{"formula": "silver iridium chloride Ag2IrCl6", "sg": "R-3", "xc": "HSE06", "sizes of the largest moments within atomic spheres (Ir) [μB]": 0.52}
{"formula": "calcium manganese oxide CaMn3O6", "sg": "Cmc2_1", "xc": "HSE06", "sizes of the largest moments within atomic spheres (Mn) [μB]": 3.36}
{"formula": "Ce2PaO4Se", "sg": "P4/mmm", "xc": "HSE06", "sizes of the largest moments within atomic spheres (Ce) [μB]": 0.93, "sizes of the largest moments within atomic spheres (Pa) [μB]": 0.80}
{"formula": "manganese gallium chromium oxide Mn2GaCrO6", "sg": "P1", "xc": "HSE06", "sizes of the largest moments within atomic spheres (Mn) [μB]": 3.34, "sizes of the largest moments within atomic spheres (Cr) [μB]": 2.43}
{"formula": "potassium iron vanadium oxide K3FeV2O8", "sg": "P-3m1", "xc": "HSE06", "sizes of the largest moments within atomic spheres (Fe) [μB]": 4.09}
{"formula": "Sr2GaGeSe5", "sg": "Cmc2_1", "xc": "HSE06", "sizes of the largest moments within atomic spheres (Se) [μB]": 0.13, "sizes of the largest moments within atomic spheres (Ge) [μB]": 0.10}
{"formula": "barium scandium fluoride BaScF6", "sg": "R-3m", "xc": "HSE06", "sizes of the largest moments within atomic spheres (F) [μB]": 0.17}
{"formula": "Cs3LiCr2Br9", "sg": "P-3m1", "xc": "HSE06", "sizes of the largest moments within atomic spheres (Cr) [μB]": 3.29}
{"formula": "Fe2TiV3(PO4)6", "sg": "P1", "xc": "HSE06", "sizes of the largest moments within atomic spheres (Fe) [μB]": 3.57, "sizes of the largest moments within atomic spheres (V) [μB]": 1.52}
{"formula": "magnesium tantalum vanadium oxide Mg2TaVO6", "sg": "P2_1/m", "xc": "HSE06", "sizes of the largest moments within atomic spheres (V) [μB]": 1.53}
{"formula": "sodium thallium chloride Na2Tl2Cl7", "sg": "C2/m", "xc": "HSE06", "sizes of the largest moments within atomic spheres (Tl) [μB]": 0.11}
{"formula": "Na2NpO2F4", "sg": "C2/m", "xc": "HSE06", "sizes of the largest moments within atomic spheres (Np) [μB]": 0.81}
{"formula": "K2MgMnF6", "sg": "P4/mmm", "xc": "HSE06", "sizes of the largest moments within atomic spheres (Mn) [μB]": 4.20}
{"formula": "AgHfGeO5", "sg": "C2/c", "xc": "HSE06", "sizes of the largest moments within atomic spheres (Ag) [μB]": 0.48, "sizes of the largest moments within atomic spheres (O) [μB]": 0.22}
{"formula": "thallium nickel iron chloride TlNiFe2Cl8", "sg": "Cm", "xc": "HSE06", "sizes of the largest moments within atomic spheres (Fe) [μB]": 3.91, "sizes of the largest moments within atomic spheres (Ni) [μB]": 1.66, "sizes of the largest moments within atomic spheres (Cl) [μB]": 0.17}
{"formula": "Ba8CoTi3Si8O32", "sg": "P4", "xc": "HSE06", "sizes of the largest moments within atomic spheres (Co) [μB]": 3.04, "sizes of the largest moments within atomic spheres (O) [μB]": 0.84}
{"formula": "radium nickel plutonium oxide Ra2NiPuO6", "sg": "Fm-3m", "xc": "HSE06", "sizes of the largest moments within atomic spheres (Pu) [μB]": 2.37, "sizes of the largest moments within atomic spheres (Ni) [μB]": 1.67, "sizes of the largest moments within atomic spheres (O) [μB]": 0.12}
{"formula": "RbLaMnWO6", "sg": "P2_1", "xc": "HSE06", "sizes of the largest moments within atomic spheres (Mn) [μB]": 4.21}
{"formula": "Tl2Cu3(SeO3)6", "sg": "P-1", "xc": "HSE06", "sizes of the largest moments within atomic spheres (Cu) [μB]": 0.77}
{"formula": "zinc manganese indium oxide ZnMnIn2O6", "sg": "R3", "xc": "HSE06", "sizes of the largest moments within atomic spheres (Mn) [μB]": 2.69}
{"formula": "copper magnesium tungsten oxide CuMg2WO6", "sg": "P2_1/c", "xc": "HSE06", "sizes of the largest moments within atomic spheres (Cu) [μB]": 0.73}
{"formula": "inverse spinel nickel cobaltite", "sg": "Imma", "xc": "HSE06", "sizes of the largest moments within atomic spheres (Ni) [μB]": 1.65}
{"formula": "barium manganese oxide BaMn6O12", "sg": "C2/m", "xc": "HSE06", "sizes of the largest moments within atomic spheres (Mn) [μB]": 3.29}
{"formula": "Ca5Cu2Rh2O12", "sg": "P1", "xc": "HSE06", "sizes of the largest moments within atomic spheres (Rh) [μB]": 0.55, "sizes of the largest moments within atomic spheres (O) [μB]": 0.21}
{"formula": "cesium barium uranium oxide CsBa2UO5", "sg": "Immm", "xc": "HSE06", "sizes of the largest moments within atomic spheres (U) [μB]": 0.88}
{"formula": "calcium lanthanum iron oxide Ca3LaFe4O12", "sg": "Pm", "xc": "HSE06", "sizes of the largest moments within atomic spheres (Fe) [μB]": 3.79, "sizes of the largest moments within atomic spheres (O) [μB]": 0.11}
{"formula": "Tl3Mg2MnCl9", "sg": "P-3m1", "xc": "HSE06", "sizes of the largest moments within atomic spheres (Mn) [μB]": 4.47}
{"formula": "strontium molybdate(IV)", "sg": "P4/mmm", "xc": "HSE06", "sizes of the largest moments within atomic spheres (Mo) [μB]": 0.97}
{"formula": "barium gadolinium cobalt oxide Ba4GdCo3O12", "sg": "Cm", "xc": "HSE06", "sizes of the largest moments within atomic spheres (Gd) [μB]": 6.80, "sizes of the largest moments within atomic spheres (Co) [μB]": 1.65, "sizes of the largest moments within atomic spheres (O) [μB]": 0.12}
{"formula": "potassium rhodium oxide K3Rh2O6", "sg": "R-3", "xc": "HSE06", "sizes of the largest moments within atomic spheres (Rh) [μB]": 0.84, "sizes of the largest moments within atomic spheres (O) [μB]": 0.20}
{"formula": "CrSn(BO3)2", "sg": "P-1", "xc": "HSE06", "sizes of the largest moments within atomic spheres (Cr) [μB]": 3.22}
{"formula": "cobalt iron vanadium oxide CoFeV4O12", "sg": "P1", "xc": "HSE06", "sizes of the largest moments within atomic spheres (Fe) [μB]": 3.44, "sizes of the largest moments within atomic spheres (Co) [μB]": 2.61}